DFT results

According to r²SCAN+rVV10, amorphous Al60Sr21Hf19 oxide (remark: a learned potential made the glass) has a density of 4.742 g cm⁻³, a Young's modulus (Y) of 104 GPa, a cation coordination number (mean) of 5.23, an average bond length of 2.095 Å and a formation energy of -3.35 eV atom⁻¹. According to r²SCAN+rVV10, amorphous Ge42Te58 (remark: a learned potential made the glass) has a density of 5.574 g cm⁻³, a Young's modulus (Y) of 28.9 GPa, a mean coordination of 2.82, an average bond length of 2.712 Å and a formation energy of 0.0541 eV atom⁻¹. According to r²SCAN+rVV10, amorphous As40Sb11Se49 (remark: a learned potential made the glass) has a density of 4.680 g cm⁻³, a Young's modulus (Y) of 17.0 GPa, a mean coordination of 2.55, an average bond length of 2.499 Å and a formation energy of -0.0456 eV atom⁻¹. According to DFT-r2SCAN, amorphous B17Co83 (remark: a learned potential made the glass) has a density of 8.483 g cm⁻³, a mean coordination of 12.2, an average bond length of 2.418 Å and a formation energy of 0.0514 eV atom⁻¹. At the r²SCAN+rVV10 level, amorphous Al82Zr18 oxynitride with 16% N (remark: a learned potential made the glass) shows a density of 3.640 g cm⁻³, a Young's modulus (Y) of 157 GPa, a cation coordination number (mean) of 4.75, an average bond length of 1.896 Å and a formation energy of -2.95 eV atom⁻¹. According to r²SCAN+rVV10, amorphous In17Sb26Se27Te30 (remark: a learned potential made the glass) has a density of 5.627 g cm⁻³, a Young's modulus (Y) of 23.2 GPa, a mean coordination of 3.02, an average bond length of 2.786 Å and a formation energy of -0.219 eV atom⁻¹. According to r²SCAN+rVV10, amorphous Si0.54B0.38K0.08O1.69 (remark: a learned potential made the glass) has a density of 2.094 g cm⁻³, a Young's modulus (Y) of 38.9 GPa, a cation coordination number (mean) of 3.90, an average bond length of 1.739 Å and a formation energy of -2.79 eV atom⁻¹. At the r²SCAN+rVV10 level, amorphous Ge0.5Si0.27La0.23O1.885 (remark: a learned potential made the glass) shows a density of 4.229 g cm⁻³, a Young's modulus (Y) of 64.2 GPa, a cation coordination number (mean) of 4.86, an average bond length of 1.992 Å and a formation energy of -2.52 eV atom⁻¹. At the r²SCAN+rVV10 level, amorphous Ga10Ge10Se22Te58 (remark: a learned potential made the glass) shows a density of 5.204 g cm⁻³, a Young's modulus (Y) of 20.2 GPa, a mean coordination of 2.58, an average bond length of 2.619 Å and a formation energy of -0.0925 eV atom⁻¹. According to a learned potential, amorphous Si0.7Sr0.3OxNy (N/(N+O) = 0.25) has a density of 3.215 g cm⁻³, a number density of atoms of 70.08 atoms/nm³ and a mean coordination number (CN) of cations of 4.859. At the r²SCAN+rVV10 level, amorphous As28Sb5Se30Te37 (remark: a learned potential made the glass) shows a density of 5.100 g cm⁻³, a Young's modulus (Y) of 18.0 GPa, a mean coordination of 2.38, an average bond length of 2.594 Å and a formation energy of 0.0302 eV atom⁻¹. According to a learned potential, amorphous As45Ga13Te42 has a density of 5.117 g cm⁻³, a number density of atoms of 31.98 atoms/nm³ and a mean coordination number ⟨r⟩ of 2.845.